Computed values

At the r2SCAN+rVV10 level, Hf1 N2 O7 in No. 4 shows a heat of formation of -1.29 eV atom⁻¹.
According to r2SCAN, O7 P3 in No. 62 has a total magnetic moment per atom of 0.00 μ_B/atom.